Crystal & System & Functional & Nearest-neighbor S-O distance (charge state +4) [angstrom] & Magnitude of the S displacement from its lattice site for defect charge +4 [angstrom] & Nearest-neighbor S-O distance (charge state +2) [angstrom] & Magnitude of the S displacement from its lattice site for defect charge +2 [angstrom] & Nearest-neighbor S-Ti distance (charge state 0) [angstrom] & Magnitude of the S displacement from its lattice site for defect charge 0 [angstrom] \\
\hline
rhombohedral barium titanate & S$_{\mathrm{O}}$ & DFT-HSE06 & 1.57 & 1.35 & 1.68 & 0.26 & 2.29 & 0.06 \\